Simulation summary

crystal; space group; system; method; remark; N(E) within ~0.4 eV of E_F [states/eV per atom]
CaMgAg5; #119; -; PBEsol; -; 0.370
BaSn2Ge2; #139; neutral C_i, 25-atom supercell; BEEF-vdW; doubtful; 0.389
antifluorite Mg2Pb; -; Au_Mg, substitution level 1/16; PBEsol; -; 0.187
Ag6InAl; #148; Cd_In, substitution level 1/4; HISS; -; 0.235